Calculated properties

| Compound | Space group | System | Functional | Remark | Result |
|---|---|---|---|---|---|
| 3C-SiC (F-43m) containing 3.0×10²¹ cm⁻³ of substitutional Tl_C (6.25% of the C sublattice) | - | periodic array of neutral dopants, at the undoped r2SCAN lattice, no spin-orbit coupling | r²SCAN | not checked against measurements; the valence band edge is ill-defined | computed mean energy of the lowest majority-channel dopant-induced gap band relative to the valence-band maximum 1.12 eV; computed lower edge of the lowest majority-spin in-gap impurity band relative to the VBM 0.89 eV; computed lowest spin-majority gap impurity band, upper edge above the VBM 1.66 eV; occupancy of the lowest majority-spin impurity band in the band gap 100 %; percentage of the lowest majority-spin impurity band in the gap residing on Tl 29 %; Tl-neighbor fraction of the lowest majority-spin IB in the gap 26 % |
| reaction Al(acac)Cl2* → AlCl2* + acac* on Al/Cu-terminated η2-CuAl(001) (axes b < c < a) | - | acac: acetylacetonate | r2SCAN+rVV10//rev-vdW-DF2 | the same calculation in rev-vdW-DF2 missed its lab check; the saddle has no imaginary mode on a rigid slab; the barrier may be too low, as DFT didn't follow the whole path | reaction barrier measured from the adsorbed reactant 1.75 eV; E_a,app (from the gas-phase reactant) -0.73 eV |
| a-In-Zn-O (cation ratio In:Zn = 2:1) | - | O atom (bonded to 3 In and 1 Zn; 3.04 Å from the defect) at an O vacancy holding one H (charge +1; as H on metal; the missing O was bonded to 4 In and 1 Zn; nearest metals Zn at 2.1 Å, In at 2.3 Å, In at 2.3 Å, In at 2.5 Å and In at 2.7 Å) | r²SCAN | such values missed their lab check; a learned potential made the glass; the sign means little, as η is near 1 | NQCC C_Q for ¹⁷O -0.64 MHz; asymmetry η_Q of the quadrupole coupling tensor 0.90 |
| β-Si₃N₄(101̄0) surface terminated with 4.5 NH₂ and 4.5 NH per nm² | - | band of the bend of NH bonded to two Si (mixed with the rock of CH3 bonded to N; 2 modes per cell) at the reacting site after the step N-H* + Hf(NMe2)4 → N-Hf(NMe2)3* + HNMe2, 1.3 nm² cell | r2SCAN+rVV10 | not checked against measurements; the product may have lower forms | infrared intensity per cell for polarization perpendicular to the surface 2.2 km/mol |
| β-Ga₂O₃ | C2/m, no. 12 | defect pair of a lithium substitutional on gallium and a hafnium substitutional on gallium (Li_Ga–Hf_Ga), in its lowest form at each charge | HSE06 | not checked against measurements | formation energy change ΔE_form at the VBM for defect charge -1 and a -1.5% hydrostatic change in cell volume 177 meV; formation energy change ΔE_form at the VBM for defect charge -1 and a +1.5% hydrostatic change in cell volume -183 meV; change in defect formation energy at -2% biaxial strain in the (001) plane for charge state -1, with the Fermi level at the VBM 260 meV; change in defect formation energy at +2% biaxial strain in the (001) plane for charge state -1, with the Fermi level at the VBM -428 meV; ΔE_f (q = -1, E_F = E_VBM) at -1% strain under uniaxial stress along [100] 40 meV; ΔE_f (q = -1, E_F = E_VBM) at +1% strain under uniaxial stress along [100] -43 meV |
| hydroxylated α-Al2O3(0001), with 15.3 bridging OH per nm² | - | reaction O-Co(C5H5)* + H2O → O-Co(OH)* + CpH (co-reactant's ligand exchange; following O-H* + CoCp2 → O-Co(C5H5)* + CpH; the grafted Co is bonded to one O and two OH of the surface), 1.37 nm² cell | HSE06-D3(BJ)//r2SCAN+rVV10 | not checked against measurements; the reference surface isn't in its lowest form; the reference surface relaxed to a lower form; the surface rearranged as it relaxed | E_ads before reaction (negative = bound) -0.65 eV; reaction energy ΔE, separated reactants → separated products 0.86 eV; reaction energy from separated reactants to adsorbed products, before desorption 0.42 eV; desorption energy of the gaseous product 0.43 eV |
| interstitial H near the a-Al₂O₃/a-SiO₂ interface | - | 1.5 Å into the amorphous Al2O3 from interface 1, bonded to 1 O at charge +1, bonded to 2 Al at charge -1 | TASK | one site in one model; its depth differs with its charge; the same calculation in HSE06 missed its lab check | trap energy E_T − E_V for the +1/-1 transition, with respect to the a-Al₂O₃ valence band 3.13 eV |
| the aqueous cleavage of the Ge-O bond of Ge(OH)3-OSiH3 (a cluster model of SiGe's oxide) by HF2⁻ | - | 6 further explicit waters, etchant at 1 mol/L, associative path | ωB97M-V/C-PCM//B3LYP-D4 | this method missed its lab check; the change with temperature is unreliable | log10 of the reaction rate per bond in 1/s from the Eyring equation at 80 °C with 1 M etchant 6.4 |
| amorphous In-Ga oxide (In:Ga = 1:2) | - | Ga atom (with a share of the trapped electrons; neighbours O at 1.90, 1.91 and 1.92 Å; nearest metal In at 2.68 Å; 2.62 Å from the defect) at an O vacancy holding one H (charge -1; as H on metal; the missing O was bonded to 3 Ga; nearest metals Ga at 2.0 Å, Ga at 2.0 Å, Ga at 2.6 Å, In at 3.2 Å and Ga at 3.3 Å) | r²SCAN | not checked against measurements; a learned potential made the glass; metals trap two of the electrons, and in HSE06 such forms are almost never as stable as charge +1; without the cell's charged background, about 0.2 eV higher per unit of positive charge; with the core hole its sign may differ | initial-state chemical shift of the Ga 1s binding energy from its mean in the defect-free film -0.30 eV; initial-state Ga 1s core-level binding energy shift relative to the same atom in the defect-free structure -0.49 eV |
| a-In–Ga–Zn–O with cation ratio In:Ga:Zn = 5:1:3 | - | O atom (bonded to 3 In and 1 Ga; 3.45 Å from the defect) at an O vacancy holding one H (charge +1; as H on metal; the missing O was bonded to 2 In and 2 Zn; nearest metals In at 1.9 Å, Zn at 2.0 Å, Zn at 2.4 Å, In at 2.6 Å and Ga at 3.5 Å) | r²SCAN | not checked against measurements; a learned potential made the glass; without the cell's charged background, about 0.2 eV higher per unit of positive charge; with the core hole its sign may differ | initial-state chemical shift of the O 1s binding energy from its mean in the defect-free film -0.43 eV; initial-state O 1s core-level binding energy shift relative to the same atom in the defect-free structure -0.13 eV |
| zinc-blende CdTe | - | defect pair of a vacant cadmium site and a phosphorus substitutional on tellurium (Va_Cd–P_Te), charge -2, C3v symmetry, atom: the defect's P, with 3 Cd as neighbours | r²SCAN | - | Einstein frequency along the stiffest axis (all other atoms fixed) 285 cm⁻¹; ν̃_E (intermediate-stiffness axis, all other atoms fixed) 284 cm⁻¹; Einstein wavenumber along the softest principal axis (all other atoms fixed) 126 cm⁻¹ |
| interstitial H near the interface of HfO₂/SiO₂ on Si(110) | - | 1.8 Å into the amorphous SiO2 from interface 1, the upper (110) face of Si against SiO2, bonded to 1 O at charge +1, bonded to 1 Hf + 1 Si at charge -1 | TASK | one site in one model; a metastable level in HSE06; the H stays a proton, with its electrons on the stack's own atoms; the same calculation in HSE06 missed its lab check | Fermi energy relative to the Si VBM at which charge states +1 and 0 are equally stable 0.97 eV |
| h-BN | P63/mmc | Al on B's site, net spin 0 μB at charge 0 and 1 μB at charge -1 | r2SCAN + one-dimensional multiphonon theory with HSE06 coupling | one charge is never the lowest (negative U); one vibration describes it poorly; from an extrapolated curve; such values missed their lab check badly, and real capture can be far faster | electron trapping cross-section at 300 K, direct multiphonon mechanism, trap charge 0 before capture 2.8e-19 cm² |
| a-InGaZnO₄ at a low density of 4.75 g/cm³ | - | Zn atom (neighbours O at 1.83, 1.85 and 2.40 Å; nearest metal In at 2.80 Å; 2.42 Å from the defect) at an O vacancy holding one H (charge 0; as H on metal; the missing O was bonded to 2 In and 1 Zn; nearest metals In at 1.6 Å, Zn at 2.4 Å, In at 2.4 Å, Ga at 3.0 Å and In at 3.7 Å) | LAK on r2SCAN geometries | a learned potential made the glass; it may ionize in a larger cell; this form is never the stable one in HSE06 | s-projected atomic spin population (PAW sphere) 0.029 electrons; p contribution to the atom's net spin in its projector augmented-wave (PAW) sphere 0.049 electrons; on-site d spin population (PAW sphere) 0.020 electrons |
| uncovered (111) face of aluminum | - | band of the rock of CH3 bonded to Si (the highest in wavenumber of 3 such; 3 modes per cell) at the reacting site before the step SiMe3* → SiMe2* + Me* (earlier: SiMe3(NMe2) dissociates at its bond to NMe2), 1.1 nm² cell | PBEsol | such values missed their lab check in r2SCAN+rVV10 | intensity-weighted band center in the harmonic approximation 800 cm⁻¹ |
| HCOOH(ads) → HCOO(ads) + H(ads) on Ir(111) at a CO precoverage of 7.8 nm⁻² | - | 1.03 nm² cell | harmonic transition-state theory on RPBE//rev-vdW-DF2 | the layer rearranges into a higher form than its reference, and a lower one may exist | base-10 logarithm of the per-site reverse rate constant in s⁻¹ at 300 °C and unit coverages 7.3 |
| Pb₂ZrTiO₆ | R3m, no. 160 | zinc interstitial defect (Znᵢ), with the pure elements as reservoirs | HSE06 | a lower state may be missing; not checked against measurements | E_form at the VBM (q = +1) -0.06 eV |
| α-cristobalite SiO₂(101) with a single-silanol density of 4.9 nm⁻² | - | band of the O-H stretch of weakly hydrogen-bonded OH bonded to Si (one mode per cell) at the reacting site before the step O-Hf(C5H5)(NMe2)(OH)* + H2O → O-Hf(C5H5)(OH)2* + HNMe2 (earlier: HfCp(NMe2)3 binds at O-H and loses NMe2 as HNMe2, then H2O replaces the grafted group's NMe2 with OH, releasing HNMe2), 1.6 nm² cell | rev-vdW-DF2 | such values missed their lab check in r2SCAN+rVV10 | harmonic wavenumber 3532 cm⁻¹ |
| the reaction Cu(acac)2* → Cu(acac)* + acac* on Al-terminated θ-CuAl2(001) precovered with 3.8 CH3 per nm² | - | 1.83 nm² cell, acac: acetylacetonate | r2SCAN+rVV10//rev-vdW-DF2 | the same calculation in rev-vdW-DF2 missed its lab check on clean surfaces' barriers; the surface itself rearranges; an adsorbed state may be short-lived; it may split as it lands; the search may have missed a lower arrangement of the layer | reaction barrier measured from the adsorbed reactant 0.48 eV |
| a-In-Ga-O (cation ratio In:Ga = 2:1) | - | Ga atom (bonded to 4 O; 1.99 Å from the defect) at an O vacancy (charge 0; the missing O was bonded to 2 In and 1 Ga; nearest metals In at 1.7 Å, In at 1.9 Å, Ga at 2.0 Å, In at 3.6 Å and In at 3.8 Å) | r²SCAN | not checked against measurements; a learned potential made the glass; with the core hole its sign may differ | initial-state chemical shift of the Ga 1s binding energy from its mean in the defect-free film -0.09 eV; initial-state Ga 1s core-level binding energy shift relative to the same atom in the defect-free structure 0.18 eV |
| an extra Sb atom in amorphous W50Si20N30 | - | relaxed from the largest voids, mean over sites | PBEsol on r2SCAN geometries | the same calculation in r2SCAN missed its lab check; a learned potential made the glass; a lower path may be missing; an estimate, as the glass settled further at some sites; other atoms move most in some hops; single hops understate the barrier to diffusion | dissolution energy at the saddle point of the lowest-barrier hop, relative to bulk Sb 2.58 eV |
| third transition state in the aqueous cleavage of the Si-Si bond of Si(NH2)3-SiH3 (a cluster model of silicon-rich nitride) by water | - | 3 further explicit waters, in pure water, associative path; at this point: H transfer | ωB97M-V/SMD//B3LYP-D4 | - | IAO partial charge of the central Si 1.81 e; charge of the departing Si atom in the intrinsic atomic orbital basis -0.04 e |
| t-ZrO₂ (101) slab in vacuum (P42/nmc, 6 cation layers) | - | indexed on a 3.6 × 3.6 × 5.2 Å cell, with 2 H2O taken up on each face, doped with 2 Al for Zr and 1 O vacancy per 45 Å² cell, dopants in the middle layers | PBEsol on r2SCAN+rVV10 geometries | not checked against measurements; the doped film is only metastable; sensitive to the arrangement of H | vacuum-level step change abs(ΔE_vac(doped) − ΔE_vac(undoped)) 0.57 eV |
| third transition state in the aqueous cleavage of the B-O bond of B(OH)2-OSi(OH)3 (a cluster model of borosilicate glass) by OH⁻ | - | 2 further explicit waters, etchant at 1 mol/L, associative path; at this point: B-O breaks | ωB97M-V/SMD//B3LYP-D4 | - | Wiberg bond order between the central B and the leaving O 0.23; IAO partial charge of the central B 0.91 e; charge of the departing O atom in the intrinsic atomic orbital basis -1.06 e |